AuY8Te4Se3 in R-3m
functional: r2SCAN+rVV10
electronic density of states N(EF) with SO coupling: 0.49 per eV per atom

BiGaInCa in Pmmm
functional: r2SCAN+rVV10
electronic density of states N(EF) with SO coupling: 0.41 per eV per atom

ScOs2 in P63/mmc
functional: r2SCAN
electronic density of states N(EF) with SO coupling: 0.91 per eV per atom
spin-orbit-corrected cohesive energy E_coh: 6.98 eV per atom

Au2Ba3 in P-3m1
functional: r2SCAN
electronic density of states N(EF) with SO coupling: 0.66 per eV per atom

Pd3SbP in P21/c
functional: r2SCAN
electronic density of states N(EF) with SO coupling: 0.31 per eV per atom

rock-salt AmSe
functional: r2SCAN+rVV10
electronic density of states N(EF) with SO coupling: 0.38 per eV per atom

Al13Au9La4 in P-6m2
functional: r2SCAN
electronic density of states N(EF) with SO coupling: 0.37 per eV per atom

Ta2AgTe4 in Pm
functional: r2SCAN+rVV10
electronic density of states N(EF) with SO coupling: 0.36 per eV per atom

Mg2Ir5Si3 in Cmc21
functional: r2SCAN
electronic density of states N(EF) with SO coupling: 0.37 per eV per atom
spin-orbit-corrected cohesive energy E_coh: 5.53 eV per atom

Sc2Ni3IrSi4 in P-4m2
functional: r2SCAN
electronic density of states N(EF) with SO coupling: 0.37 per eV per atom
spin-orbit-corrected cohesive energy E_coh: 5.55 eV per atom

Cu2IrIn in P4/mmm
functional: r2SCAN
electronic density of states N(EF) with SO coupling: 0.29 per eV per atom

IrSrSb2 in Immm
functional: r2SCAN+rVV10
electronic density of states N(EF) with SO coupling: 0.35 per eV per atom

MgPt7Si2 in I4/mmm
functional: r2SCAN
electronic density of states N(EF) with SO coupling: 0.46 per eV per atom
spin-orbit-corrected cohesive energy E_coh: 5.40 eV per atom

Sn4RhNiBa2 in Amm2
functional: r2SCAN
electronic density of states N(EF) with SO coupling: 0.46 per eV per atom

Ba2NiPt4Sb3 in P-4m2
functional: r2SCAN
electronic density of states N(EF) with SO coupling: 0.46 per eV per atom

InAu5Ge in P4/mmm
functional: r2SCAN
electronic density of states N(EF) with SO coupling: 0.32 per eV per atom

Sn3AgRh4La2 in P-4m2
functional: r2SCAN
electronic density of states N(EF) with SO coupling: 0.51 per eV per atom

Fe2PuSi2 in C2/m
functional: r2SCAN
electronic density of states N(EF) with SO coupling: 0.91 per eV per atom

Rh3LaSb in Imma
functional: r2SCAN
electronic density of states N(EF) with SO coupling: 0.46 per eV per atom

Ir3Pt in P4/mmm
functional: r2SCAN
electronic density of states N(EF) with SO coupling: 1.00 per eV per atom
spin-orbit-corrected cohesive energy E_coh: 6.04 eV per atom

Tl3O4 in Fd-3m
functional: r2SCAN
electronic density of states N(EF) with SO coupling: 0.24 per eV per atom

Zn2HfGe2 in Cmcm
functional: r2SCAN
electronic density of states N(EF) with SO coupling: 0.26 per eV per atom

Fe4SnAs12 in Im-3
functional: r2SCAN
electronic density of states N(EF) with SO coupling: 0.23 per eV per atom

Ga3Pt4PdSr2 in P-4m2
functional: r2SCAN
electronic density of states N(EF) with SO coupling: 0.39 per eV per atom

PdIrY2C in P4/mmm
functional: r2SCAN
electronic density of states N(EF) with SO coupling: 0.38 per eV per atom

Re2NaO2Cl6 in Immm
functional: r2SCAN+rVV10
electronic density of states N(EF) with SO coupling: 0.23 per eV per atom

Hf2CaN3 in P63/mmc
functional: r2SCAN
electronic density of states N(EF) with SO coupling: 0.18 per eV per atom
spin-orbit-corrected cohesive energy E_coh: 6.59 eV per atom

Al2ZnAu4Sc in R-3m
functional: r2SCAN
electronic density of states N(EF) with SO coupling: 0.37 per eV per atom

La4AsP2Te in P2/m
functional: r2SCAN+rVV10
electronic density of states N(EF) with SO coupling: 0.27 per eV per atom

Ir4CrTi5 in P4/mmm
functional: r2SCAN
electronic density of states N(EF) with SO coupling: 0.89 per eV per atom
spin-orbit-corrected cohesive energy E_coh: 5.96 eV per atom

Ga4PtRhSr2 in Amm2
functional: r2SCAN
electronic density of states N(EF) with SO coupling: 0.45 per eV per atom

Sn2CuMgSr in I-4m2
functional: r2SCAN
electronic density of states N(EF) with SO coupling: 0.22 per eV per atom